First-principles data

Within r2SCAN+U, LiNiMnO<sub>4</sub> in Imma, no. 74 is found to have a magnetic moment of 0.00 μB per atom.
Within r²SCAN, LiGaH<sub>4</sub> in I4<sub>1</sub>/amd, no. 141 is found to have a formation energy of -0.13 eV per atom.